Simulation summary

GGA-PBE gives a neutral hafnium interstitial in trigonal YHfZr2 (P3m1) (48-atom cell, from the pure elements) a formation energy of 2.68 eV.
BLYP gives a neutral Al interstitial in Al4P3Sb (Cm) (32-atom cell, from the pure elements) (remark: doubtful: it includes the strain energy of another functional's geometry) a formation energy of 3.71 eV.
MACE-MPA-0 (machine-learned potential) predicts that a neutral Tl interstitial in TlInTe5 (I-4) (28-atom cell, from the pure elements) has a formation energy of -0.36 eV.
SevenNet-l3i5 (machine-learned potential) predicts that a neutral zinc monovacancy (site 1 of 2) in monoclinic ordered Mg0.5Zn0.5O (C2/m) (24-atom cell, from the pure elements) has a formation energy of 3.97 eV.
r2SCAN+D3(BJ) gives a neutral nitrogen interstitial defect in orthorhombic CdB4Sn (Pmmm) (24-atom cell, from the pure elements) (remark: doubtful: it includes the strain energy of another functional's geometry) a formation energy of 5.44 eV.
GGA-PBE gives a neutral Sb interstitial in AlSb (Cmc21) (under +1.2% of biaxial strain in the (11-20) plane, 32-atom cell, Al-rich) a formation energy of 2.64 eV.
GGA-PBE gives a neutral Sn interstitial in SnSi5Ge6 (Pmm2) (24-atom cell, from the pure elements) (remark: doubtful: it includes the strain energy of another functional's geometry) a formation energy of 3.32 eV.
GGA-PBEsol gives a neutral H interstitial in Pt (Fm-3m) (27-atom cell, from the pure elements) a formation energy of 0.47 eV.
GGA-PBEsol predicts that a neutral boron-on-lithium antisite defect in orthorhombic LiB2C4 (Amm2) (28-atom cell, from the pure elements) has a formation energy of 1.76 eV.
r2SCAN meta-GGA gives a neutral Al vacancy in B2 RuAl (Pm-3m) (32-atom cell, Ru-rich) a formation energy of 3.22 eV.
PET-OMAD-S (machine-learned potential) predicts that a neutral silicon interstitial in monoclinic ordered Sn0.25Ge0.125Si0.625 (Pm) (32-atom cell, from the pure elements) has a formation energy of 2.44 eV.
PET-MAD-S 1.6 (machine-learned potential) gives a neutral strontium monovacancy in orthorhombic SrAg2 (Imma) (24-atom cell, Sr-rich) a formation energy of 2.41 eV.